Calculated properties

Formula, Symmetry, Case, Method, Calculated bandgap [eV]
HgI2O6, "P2_1/c, #14", -, hybrid DFT (HSE06), 3.05
Ba3Bi4O12Rb, "R-3c, #167", -, DFT (r2SCAN), 0.00
F2K2S2Zr, "C2/m, #12", -, hybrid DFT (HSE06), 2.63
Hf2Zr3NiBi3, P63/mcm, -, DFT (r2SCAN), 0.00
CrN3Rb3, "P-1, #2", -, hybrid DFT (HSE06), 1.81
CuH2N, "Cmcm, #63", -, optB86b-vdW, 1.74
Ba5Sb2O2, P4/mmm, -, DFT (r2SCAN), 0.64
AcKSiTe4, "P2_1, #4", -, r²SCAN+rVV10, 1.62
MoPoTe, "Pnma, #62", start: r²SCAN, GW (G0W0@r²SCAN), 1.04
HO2Sc, "Cmc2_1, #36", -, DFT (r2SCAN), 5.01
Cs2PtSe2, "Immm, #71", -, DD-r²SCANH with spin-orbit coupling, 2.42
BrClF2K2, "I4mm, #107", start: r²SCAN, GW (G0W0@r²SCAN), 6.64